Relaxed structures from a DFT study of the aqueous equilibrium [Y(C2H5O7P2)(H2O)6] ⇌ [Y(C2H4O7P2)(H2O)4]⁻ + 2 H2O + H⁺; ligand, in any protonation state: 1-hydroxyethane-1,1-diphosphonate

They can include metastable forms and fragments. Learned potentials proposed many of the starting structures.

A dissolved species (2 C, 17 H, 13 O, 2 P and 1 Y atoms, singlet), relaxed in B3LYP-D4 in a continuum of water:
35
pbc="F F F"
Y 0.836 -1.073 0.327
O -1.014 -0.437 -0.897
P -1.203 0.881 -1.638
O -0.116 1.249 -2.61
O -2.565 0.781 -2.499
C -1.525 2.224 -0.426
C -1.647 3.57 -1.14
O -2.789 1.899 0.191
P -0.208 2.245 0.935
O 0.84 1.168 0.571
O 0.395 3.623 1.035
O -1.018 1.797 2.165
H -2.444 3.532 -1.899
H -1.896 4.356 -0.412
H -0.706 3.842 -1.636
O -0.637 -2.993 0.032
O 3.091 -0.521 1.068
O -0.625 -0.766 2.208
O 2.162 -2.873 -0.698
O 1.864 -0.307 -1.744
O 1.457 -2.602 2.148
H -3.345 0.538 -1.97
H -2.578 1.716 1.131
H -1.53 -2.716 -0.228
H -0.753 -3.613 0.769
H 3.757 -1.226 1.079
H 3.508 0.227 0.611
H -0.865 0.215 2.276
H -1.462 -1.252 2.164
H 2.001 -3.781 -0.398
H 3.126 -2.766 -0.7
H 2.054 -1.012 -2.381
H 1.225 0.309 -2.198
H 0.769 -2.763 2.813
H 1.843 -3.47 1.949

A dissolved species (2 C, 15 H, 12 O, 2 P and 1 Y atoms, singlet), relaxed in B3LYP-D4 in a continuum of water:
32
pbc="F F F"
Y 0.287 -0.057 1.156
O 1.097 -0.833 -0.859
P 0.373 -1.081 -2.181
O 1.183 -1.642 -3.302
O -0.863 -2.077 -1.897
C -0.442 0.52 -2.601
C 0.59 1.534 -3.106
O -1.423 0.251 -3.617
P -1.313 1.128 -1.068
O -1.723 -0.152 -0.284
O -2.436 2.02 -1.515
O -0.232 1.768 -0.166
H 1.414 1.661 -2.39
H 0.113 2.515 -3.262
H 1.007 1.194 -4.065
O 0.805 -0.736 3.467
O -0.203 -2.41 1.271
O 2.675 -0.371 1.304
O -1.748 0.292 2.421
O 1.034 1.912 2.327
H -1.454 -1.611 -1.246
H -2.065 0.982 -3.601
H 0.181 -0.5 4.172
H 0.997 -1.679 3.599
H -0.404 -2.823 0.415
H -0.887 -2.723 1.885
H 3.039 -0.962 0.627
H 3.108 -0.607 2.139
H -2.443 0.129 1.758
H -1.969 -0.257 3.19
H 0.533 2.722 2.142
H 1.167 1.891 3.288

A dissolved species (2 C, 13 H, 11 O, 2 P and 1 Y atoms, singlet), relaxed in B3LYP-D4 in a continuum of water:
29
pbc="F F F"
Y 0.827 -0.848 -0.817
O 0.709 -0.107 1.32
P -0.086 1.067 1.877
O -0.085 1.264 3.356
O 0.581 2.349 1.134
C -1.819 0.987 1.205
C -2.705 0.187 2.159
O -2.353 2.323 1.161
P -1.861 0.223 -0.499
O -0.677 0.862 -1.272
O -1.401 -1.248 -0.325
O -3.226 0.43 -1.086
H -2.294 -0.818 2.328
H -3.717 0.083 1.739
H -2.777 0.701 3.129
O 0.632 -3.201 -1.151
O 2.276 1.111 -0.875
O 1.218 -0.804 -3.164
O 3.002 -1.724 -0.295
H 0.413 3.202 1.568
H -1.862 2.849 0.51
H -0.221 -3.546 -1.459
H 1.314 -3.699 -1.629
H 2.364 1.543 -1.739
H 1.884 1.784 -0.283
H 1.949 -1.312 -3.551
H 1.196 0.04 -3.642
H 3.074 -2.568 0.178
H 3.644 -1.128 0.124

A dissolved species (2 C, 17 H, 13 O, 2 P and 1 Y atoms, singlet), relaxed in B3LYP-D4 in a continuum of water:
35
pbc="F F F"
Y 1.374 -0.187 0.404
O -0.751 -1.082 0.559
P -2.046 -0.303 0.74
O -2.074 0.642 1.91
O -3.243 -1.359 0.984
C -2.497 0.524 -0.842
C -3.702 1.44 -0.635
O -2.864 -0.538 -1.749
P -1.013 1.428 -1.585
O 0.089 1.433 -0.5
O -1.422 2.819 -1.998
O -0.617 0.499 -2.747
H -4.011 1.87 -1.599
H -3.459 2.263 0.05
H -4.55 0.877 -0.215
O 3.271 -1.652 -0.081
O 1.568 -1.828 2.225
O 2.814 1.071 -1.127
O 0.527 0.888 2.414
O 3.207 0.764 1.687
O 1.044 -1.238 -1.758
H -3.353 -1.991 0.252
H -2.138 -0.581 -2.406
H 3.164 -2.256 -0.833
H 3.69 -2.172 0.622
H 0.794 -1.84 2.811
H 1.693 -2.75 1.948
H 2.289 1.497 -1.823
H 3.513 0.58 -1.587
H 0.803 1.812 2.517
H -0.469 0.903 2.352
H 4.101 0.688 1.319
H 3.282 0.496 2.616
H 0.394 -0.626 -2.236
H 0.59 -2.091 -1.69

A dissolved species with 12 outer waters (2 C, 41 H, 25 O, 2 P and 1 Y atoms, singlet), relaxed in B3LYP-D4 in a continuum of water:
71
pbc="F F F"
Y 1 -1.081 0.908
O -1.041 -0.237 0.094
P -1.371 1.199 -0.3
O -0.498 1.806 -1.372
O -2.88 1.217 -0.844
C -1.377 2.272 1.193
C -1.793 3.698 0.827
O -2.355 1.725 2.107
P 0.305 2.218 2.06
O 1.134 1.116 1.384
O 0.962 3.574 1.936
O -0.089 1.793 3.485
H -2.81 3.7 0.409
H -1.784 4.329 1.728
H -1.109 4.138 0.09
O -0.52 -2.991 1.04
O 3.372 -0.737 1.104
O -0.158 -0.895 3.052
O 1.874 -2.839 -0.51
O 1.569 -0.03 -1.188
O 2 -2.598 2.597
H -3.5 0.709 -0.255
H -1.879 1.562 2.948
H -0.766 -3.366 0.182
H -1.373 -2.745 1.476
H 3.882 -1.459 1.499
H 3.922 -0.387 0.344
H -0.179 0.051 3.348
H -1.093 -1.19 2.989
H 1.188 -3.179 -1.135
H 2.616 -2.569 -1.096
H 1.496 -0.566 -2.01
H 0.966 0.731 -1.335
H 1.347 -2.784 3.29
H 2.286 -3.466 2.27
O 3.71 -1.962 -2.46
H 4.262 -2.584 -2.958
H 2.966 -1.724 -3.056
O 1.244 -1.373 -3.603
H 0.57 -0.676 -3.812
H 0.735 -2.156 -3.295
O 4.809 0.124 -0.964
H 4.44 1.004 -1.221
H 4.463 -0.522 -1.618
O -2.635 -2.026 2.43
H -3.265 -1.414 1.981
H -3.166 -2.569 3.032
O -0.598 0.632 -3.922
H -0.511 1.101 -3.061
H -1.502 0.247 -3.863
O -3.171 -0.311 -3.316
H -3.257 0.401 -2.655
H -2.909 -1.076 -2.754
O -4.147 -0.067 1.191
H -3.662 0.624 1.707
H -5.088 0.054 1.39
O 1.496 3.692 -0.803
H 1.396 3.74 0.178
H 0.786 3.066 -1.068
O 3.91 2.664 -1.542
H 3.982 2.899 -2.479
H 3.021 3.006 -1.261
O -1.008 3.626 5.258
H -1.341 3.108 6.006
H -0.67 2.95 4.616
O -2.237 -2.154 -1.461
H -2.897 -2.625 -0.929
H -1.835 -1.483 -0.853
O -0.057 -3.482 -2.359
H -0.252 -4.361 -2.714
H -0.924 -3.093 -2.075

A dissolved species with 12 outer waters (2 C, 39 H, 24 O, 2 P and 1 Y atoms, singlet), relaxed in B3LYP-D4 in a continuum of water:
68
pbc="F F F"
Y 0.495 0.417 0.567
O 1.06 -0.515 -1.57
P 0.198 -0.768 -2.802
O 0.891 -1.367 -3.988
O -1.01 -1.746 -2.393
C -0.635 0.829 -3.212
C 0.341 1.793 -3.893
O -1.731 0.505 -4.078
P -1.288 1.51 -1.612
O -1.614 0.26 -0.747
O -2.456 2.421 -1.881
O -0.087 2.156 -0.887
H 1.245 1.943 -3.287
H -0.14 2.771 -4.045
H 0.636 1.391 -4.873
O 0.927 -0.171 2.862
O -0.178 -1.924 0.759
O 2.828 0.017 0.565
O -1.222 1.414 1.927
O 1.592 2.395 1.456
H -1.543 -1.267 -1.707
H -2.254 1.311 -4.218
H 0.128 -0.328 3.412
H 1.583 -0.864 3.114
H -0.367 -2.284 -0.123
H -1.024 -2.045 1.273
H 3.136 -0.795 0.105
H 3.392 0.119 1.373
H -2.018 1.8 1.505
H -1.528 0.896 2.705
H 1.046 3.215 1.33
H 1.79 2.337 2.403
O -2.521 -2.087 2.075
H -2.962 -2.945 2.171
H -3.123 -1.518 1.524
O 4.378 0.083 2.789
H 3.917 -0.698 3.173
H 4.17 0.817 3.387
O 3.068 -2.298 -0.945
H 2.735 -2.875 -0.223
H 2.28 -1.787 -1.242
O 2.931 -3.235 -3.638
H 3.125 -3.069 -2.693
H 2.206 -2.597 -3.823
O -3.857 -0.311 0.534
H -3.052 -0.105 -0.022
H -4.516 -0.668 -0.08
O -3.568 2.526 0.675
H -3.948 1.627 0.746
H -3.249 2.577 -0.259
O 2.811 -2.07 3.481
H 2.594 -2.722 2.768
H 2.741 -2.545 4.321
O -0.013 4.406 0.632
H -0.196 3.691 -0.023
H -0.848 4.504 1.146
O -1.582 -0.385 3.949
H -2.002 -0.351 4.821
H -2.027 -1.104 3.436
O -2.431 4.661 2.031
H -2.912 3.89 1.655
H -2.311 4.445 2.968
O 1.995 -3.521 1.338
H 1.143 -3.04 1.21
H 1.764 -4.46 1.404
O 0.042 -1.225 -6.593
H 0.685 -1.76 -7.081
H 0.338 -1.275 -5.654

A dissolved species with 12 outer waters (2 C, 43 H, 26 O, 2 P and 1 Y atoms, singlet), relaxed in B3LYP-D4 in a continuum of water:
74
pbc="F F F"
Y 0.65 -1.204 0.328
O -1.623 -0.662 -0.13
P -2.091 0.542 -0.936
O -1.404 0.712 -2.266
O -3.657 0.367 -1.255
C -2.015 2.047 0.123
C -2.28 3.299 -0.71
O -3.078 1.89 1.083
P -0.385 2.135 1.054
O 0.554 1.093 0.401
O 0.168 3.54 0.94
O -0.754 1.712 2.479
H -3.236 3.209 -1.248
H -2.327 4.177 -0.052
H -1.479 3.455 -1.445
O -0.412 -3.334 0.918
O 2.327 -1.242 2.036
O -0.43 -0.898 2.525
O 2.133 -3.036 -0.377
O 0.181 -1.648 -1.971
O 0.753 -3.169 3.448
H -4.212 0.351 -0.455
H -2.662 1.607 1.92
H -1.399 -3.294 0.885
H -0.154 -3.522 1.848
H 2.15 -1.959 2.674
H 3.26 -1.354 1.724
H -0.499 0.091 2.651
H -1.363 -1.208 2.639
H 1.761 -3.944 -0.478
H 2.963 -3.128 0.113
H 0.977 -1.686 -2.555
H -0.356 -0.899 -2.306
H 0.293 -2.3 3.453
H 0.613 -3.554 4.326
O 2.724 -0.428 -0.854
H 2.747 -0.782 -1.773
H 2.818 0.548 -0.96
O 0.668 -5.328 -0.639
H 0.11 -4.785 -0.036
H 0.919 -6.108 -0.12
O 2.432 -1.338 -3.441
H 2.026 -0.711 -4.106
H 2.897 -2.023 -3.943
O 4.745 -1.261 0.797
H 5.115 -2.118 0.533
H 4.159 -0.988 0.051
O -3.021 -1.638 3.014
H -3.075 -2.269 3.748
H -3.236 -2.159 2.208
O 1.141 0.392 -5.033
H 0.223 0.039 -5.074
H 1.042 1.168 -4.424
O 0.575 2.389 -3.227
H -0.142 1.86 -2.81
H 1.275 2.437 -2.538
O -1.585 -0.301 -4.816
H -1.796 -1.244 -4.75
H -1.637 0.035 -3.891
O -1.085 5.454 2.481
H -1.426 4.864 3.186
H -0.63 4.821 1.877
O 2.41 2.242 -1.15
H 2.744 3.021 -0.651
H 1.671 1.911 -0.576
O 2.688 4.404 0.576
H 1.768 4.097 0.794
H 3.21 4.228 1.373
O -1.841 3.397 4.29
H -2.793 3.22 4.283
H -1.459 2.755 3.635
O -3.051 -2.797 0.55
H -3.626 -3.209 -0.111
H -2.669 -1.978 0.14

A dissolved species (2 C, 12 H, 11 O, 2 P and 1 Y atoms, charge -1, singlet), relaxed in B3LYP-D4 in a continuum of water:
28
pbc="F F F"
Y 1.098 0.941 -0.084
O -0.389 0.152 -1.541
P -1.71 -0.57 -1.147
O -2.382 -1.224 -2.341
O -2.583 0.399 -0.349
C -1.227 -2.01 -0.049
C -2.417 -2.435 0.82
O -0.845 -3.101 -0.919
P 0.248 -1.624 1.009
O 1.449 -1.364 0.059
O 0.451 -2.719 2.019
O -0.044 -0.21 1.582
H -2.185 -3.378 1.337
H -3.313 -2.591 0.2
H -2.653 -1.673 1.577
O 1.494 2.78 -1.595
O -0.86 2.316 0.274
O 1.886 2.36 1.693
O 3.438 0.764 -0.52
H -1.398 -3.017 -1.717
H 2.034 2.62 -2.386
H 0.71 3.26 -1.907
H -1.617 1.672 0.098
H -0.985 2.633 1.181
H 1.307 2.495 2.461
H 2.768 2.181 2.059
H 3.931 1.436 -1.017
H 3.793 -0.095 -0.799

A dissolved species with 12 outer waters (2 C, 36 H, 23 O, 2 P and 1 Y atoms, charge -1, singlet), relaxed in B3LYP-D4 in a continuum of water:
64
pbc="F F F"
Y 1.347 0.708 0.515
O -0.053 -0.122 -1.047
P -1.324 -0.968 -0.784
O -1.879 -1.574 -2.066
O -2.331 -0.122 -0.001
C -0.803 -2.442 0.236
C -1.998 -3.015 1.003
O -0.281 -3.422 -0.688
P 0.58 -2.012 1.399
O 1.8 -1.622 0.529
O 0.806 -3.14 2.368
O 0.166 -0.655 2.023
H -1.721 -3.978 1.455
H -2.85 -3.181 0.326
H -2.321 -2.336 1.803
O 1.615 2.574 -0.987
O -0.738 1.921 0.888
O 1.912 1.993 2.422
O 3.652 0.725 -0.063
H -0.858 -3.415 -1.472
H 2.14 2.293 -1.776
H 0.77 2.975 -1.3
H -1.442 1.247 0.7
H -0.824 2.191 1.834
H 1.113 2.202 2.962
H 2.261 2.86 2.092
H 3.754 0.887 -1.029
H 4.094 -0.141 0.13
O 0.812 -5.514 0.92
H 0.888 -4.777 1.568
H 0.386 -5.052 0.171
O -1.653 -0.045 3.894
H -2.496 -0.039 3.383
H -0.987 -0.369 3.234
O 2.824 4.14 1.013
H 2.345 4.976 1.122
H 2.436 3.725 0.21
O -3.398 1.965 -1.482
H -2.638 2.577 -1.543
H -3.057 1.224 -0.927
O 1.732 -0.95 -2.958
H 1.116 -0.7 -2.228
H 1.125 -1.354 -3.616
O -0.948 3.51 -1.284
H -1.064 4.461 -1.138
H -0.955 3.097 -0.385
O -0.57 2.383 3.562
H -1.033 1.541 3.83
H -0.943 3.097 4.099
O 3.221 1.28 -2.74
H 2.708 0.472 -3.008
H 3.745 1.55 -3.508
O -0.438 -2.087 -4.308
H -0.372 -3.051 -4.381
H -0.967 -1.929 -3.482
O -3.328 0.177 -3.658
H -3.425 0.905 -3.006
H -2.818 -0.493 -3.146
O -3.869 -0.109 2.201
H -4.343 0.732 2.135
H -3.327 -0.161 1.371
O 4.446 -1.809 0.541
H 3.461 -1.908 0.631
H 4.796 -1.897 1.44
